DFT results

Calculations on a two-dimensional crystal of PbBi2Te4 (180°-twisted bilayer with Te directly above non-interfacial Te) with r2SCAN+rVV10 (remark: doubtful) yield an IP of 5.2 eV.
With DFT-PBE, we obtain for a two-dimensional crystal of WS2 (2L, parallel, top-layer S over bottom-layer W) (remark: doubtful) an IP of 5.3 eV.
With PBE+D3, we obtain for a sheet of BiSbSTe2 (two layers, parallel, Te over Sb) (remark: doubtful) an IP of 4.9 eV.
With DFT (r2SCAN), we obtain for a two-dimensional crystal of SnS2 (bilayer, 0° twist, S over deeper-lying S) an IP of 7.0 eV.
Calculations on a two-dimensional crystal of WTe2 (2L, θ = 180°, Te-over-hollow registry) with DFT (r2SCAN) yield an IP of 4.8 eV.
Calculations on a sheet of Sb2SeTe2 (two layers, turned 180°, Te over Sb) with PBE+D3 (remark: doubtful) yield an IP of 5.3 eV.
With HSE03, we obtain for a sheet of SnSiCS (two layers, turned 180°, Sn over Sn) (remark: doubtful) an IP of 3.6 eV.
With HSE06@PBE, we obtain for a two-dimensional crystal of WSSe (bilayer, parallel stacking, Se above a hollow site) (remark: doubtful) an IP of 5.8 eV.
With RPBE+D3(BJ), we obtain for a two-dimensional crystal of InTe (bilayer, 180° twist, Te on top of In) an IP of 5.0 eV.
With r2SCAN+D3(BJ)-ATM, we obtain for a two-dimensional crystal of Y2Te2Se (bilayer, 180° twist, Te on top of Y) an IP of 6.2 eV.
With DFT (LDA), we obtain for a two-dimensional crystal of HfS2 (two monolayers stacked with a 180° twist, sulfur above sulfur) an IP of 6.4 eV.
Calculations on a two-dimensional crystal of GaS (bilayer, 180° twist, S on top of Ga) with PBE+D4 yield an IP of 6.0 eV.
Calculations on a sheet of MoSSe with DFT (r2SCAN) (remark: doubtful) yield an IP of 6.2 eV.
With PBEsol+D3(BJ), we obtain for a sheet of GaSe (two layers, turned 180°, Se over a hollow) an IP of 5.3 eV.
Calculations on a sheet of Bi2SeTe2 (two layers, parallel, Te over Te) with DFT (LDA) (remark: doubtful) yield an IP of 5.8 eV.
Calculations on a two-dimensional crystal of MoSe2 (two monolayers stacked with a 180° twist, selenium above selenium) with DFT (r2SCAN) yield an IP of 5.5 eV.
With HSEsol, we obtain for a sheet of InGaSe2 (two layers, turned 180°, Se over Se) (remark: doubtful) an IP of 6.3 eV.
With PBE0@PBE, we obtain for a two-dimensional crystal of InS (two monolayers in the same orientation, sulfur above sulfur) an IP of 7.0 eV.
Calculations on a sheet of Ga2TeSe (two layers, turned 180°, Te over a hollow) with DFT (LDA) (remark: doubtful) yield an IP of 5.5 eV.
Calculations on a two-dimensional crystal of MoTe2 with r2SCAN+rVV10 yield an IP of 5.1 eV.
With DFT-PBEsol, we obtain for a two-dimensional crystal of SnO2 (bilayer, 0° twist, O over deeper-lying O) an IP of 8.4 eV.
Calculations on a two-dimensional crystal of PtSe2 with r2SCAN+rVV10 yield an IP of 6.0 eV.
Calculations on a two-dimensional crystal of Bi2S3 with PBE+D3 yield an IP of 6.5 eV.
Calculations on a sheet of InGaSSe with PBE+D3(BJ) yield an IP of 5.8 eV.